{"compound": "Sr8RhZr7O24 (11-1) surface", "space_group": "P-1, no. 2", "method": "r²SCAN", "E_surf [J m⁻²]": 1.4}
{"compound": "indium monotelluride (100) surface", "space_group": "Fm-3m, no. 225", "method": "RPBE", "E_surf [J m⁻²]": 0.1}
{"compound": "Mn3Cu (10-1) surface", "space_group": "C2/m, no. 12", "method": "r²SCAN", "E_surf [J m⁻²]": 1.7}
{"compound": "Ag2CdSnS4", "space_group": "I-42m", "system": "(001) surface", "method": "r2SCAN+rVV10", "remark": "may be polar", "E_surf [J m⁻²]": 1.2}
{"compound": "Cs2GeSe3 (20-1) surface", "space_group": "C2/m, no. 12", "method": "r2SCAN+rVV10", "E_surf [J m⁻²]": 0.2}
{"compound": "La4Sb3O4 (101) surface", "space_group": "I4/mmm, no. 139", "method": "r2SCAN+rVV10", "E_surf [J m⁻²]": 0.8}
{"compound": "NiCdBi (111) surface", "space_group": "F-43m, no. 216", "system": "no spin", "method": "RPBE", "E_surf [J m⁻²]": 0.5}
{"compound": "AlGeTe (0001) surface", "space_group": "R-3m, no. 166", "method": "r2SCAN+rVV10", "E_surf [J m⁻²]": 0.1}
{"compound": "Fe6Ga2Al (10-1) surface", "space_group": "C2/m, no. 12", "method": "r²SCAN", "E_surf [J m⁻²]": 1.9}
{"compound": "Lu8Y7SbO24 (10-12) surface", "space_group": "P-3m1, no. 164", "method": "r²SCAN", "E_surf [J m⁻²]": 1.5}
{"compound": "La2B4O9 (100) surface", "space_group": "P-1, no. 2", "method": "r²SCAN", "E_surf [J m⁻²]": 0.8}
{"compound": "TiRu4Al3 (114) surface", "space_group": "I4/mmm, no. 139", "method": "RPBE", "E_surf [J m⁻²]": 2.1}
{"compound": "Ag2InGaTe4", "space_group": "I-4", "system": "(101) surface", "method": "r²SCAN", "E_surf [J m⁻²]": 0.3}
{"compound": "RbInMo6Se6 (11-20) surface", "space_group": "P-6, no. 174", "method": "r²SCAN", "E_surf [J m⁻²]": 0.2}
{"compound": "Be2Sn2AsP3 (110) surface", "space_group": "C2, no. 5", "method": "r²SCAN", "E_surf [J m⁻²]": 1.0}
{"compound": "cadmium indium selenide (101) surface", "space_group": "I-42m, no. 121", "method": "r²SCAN", "E_surf [J m⁻²]": 0.5}
{"compound": "Ag2NiF4", "space_group": "Pbam", "system": "(101) surface", "method": "r²SCAN", "E_surf [J m⁻²]": 0.6}
{"compound": "MgCd2ZnTe4", "space_group": "I-4", "system": "(103) surface", "method": "r2SCAN+rVV10", "E_surf [J m⁻²]": 0.6}
{"compound": "SrSm2Se4 (211) surface", "space_group": "I-42d, no. 122", "method": "r2SCAN+rVV10", "E_surf [J m⁻²]": 0.8}
{"compound": "Bi6NpO12 (14-50) surface", "space_group": "R-3, no. 148", "method": "r²SCAN", "E_surf [J m⁻²]": 0.3}
{"compound": "LiAlGeTe4 (121) surface", "space_group": "I-4, no. 82", "method": "r2SCAN+rVV10", "E_surf [J m⁻²]": 0.5}
{"compound": "Ti3Al2O (221) surface", "space_group": "P4132, no. 213", "method": "r²SCAN", "E_surf [J m⁻²]": 2.0}
{"compound": "Ga3AlN4", "space_group": "Cm", "system": "(10-1) surface", "method": "r²SCAN", "E_surf [J m⁻²]": 2.0}
{"compound": "Y2HgTl", "space_group": "Fm-3m", "system": "(211) surface", "method": "r²SCAN", "E_surf [J m⁻²]": 1.0}